Formula; Space group; Functional; Remark; Debye characteristic temperature from elastic data [K]
Rh2ZnGe; P4/mmm, tetragonal; PBEsol; -; 326.1
Zr3GeO8; P-43m, cubic; SevenNet-l3i5 (machine-learned potential); -; 544.6
Ba2Co3O5; Immm, orthorhombic; rigid-ion Morse (force field); doubtful: it relaxed to a cell whose proportions differ from the given one's by over 8%; 374.3
Ca2Pd3Pt3Al4; Cmmm, orthorhombic; SevenNet-0 (machine-learned potential); -; 277.6
CsRbV2N4; F-43m, cubic; HSE06; -; 423.0
Ni3PdPt4Sn4; Cm, monoclinic; PET-OMat-S (machine-learned potential); -; 218.9
Cu5CoPt2Ni6; Cm; PET-OMat-S (machine-learned potential); -; 343.5
Sr2CuS2O; Immm; MACE-MPA-0 (machine-learned potential); -; 277.1
Mg4SiGe; P4/mmm, tetragonal; r2SCAN; -; 524.9
CsTl4I5; Immm; PBEsol; -; 93.85
ScIn2AlN4; Pm, monoclinic; PBEsol; -; 458.0
CaZnAl; Imm2, orthorhombic; PBEsol; -; 394.4
Lu6Zn5Si; Cmmm, orthorhombic; MACE-MPA-0 (machine-learned potential); -; 213.3
Pd4AgSn; C2/m; PBEsol; -; 268.2
In3As2Sb; Cmc21, orthorhombic; MACE-MPA-0 (machine-learned potential); -; 200.0
Sc3Zr; Pmmn, orthorhombic; r2SCAN; -; 343.0
Zn3PbS4; Pm-3m; SevenNet-l3i5 (machine-learned potential); -; 289.7
Cd4SeS3; Amm2, orthorhombic; Stillinger-Weber (force field); -; 272.7
Ga6PAs5; C2, monoclinic; PET-OMat-S (machine-learned potential); -; 330.9
Pt4SeS3; Pm-3m; r2SCAN; -; 240.5
HfTiAg2; Cmm2, orthorhombic; PBEsol; -; 302.7
Ag2AlGaSTe3; P1, triclinic; HSE06; -; 204.4
BaSrPdAl; R3m; PBEsol; -; 101.0
HfSn2SiO8; Immm; PBEsol; -; 542.6